Computed values

We ran DFT-PBEsol on La4GePTe2 in P2/m and found that its V/N is 30.4 A^3/atom.